Simulation summary

Compound & Symmetry & System & Theory & Remark & Result \\
\hline
LaYInGa (110) & P4mm, #99 & 5.2 Å film & HSE06 hybrid DFT & - & workfunction 3.07 eV \\
WPt5 & Cmmm & neutral Pt vacancy (site 2 of 3), 36-atom cell, Pt-rich & HSE06 hybrid DFT & doubtful: it includes the strain energy of another functional's geometry & formation energy E$_{f}$ 1.45 eV \\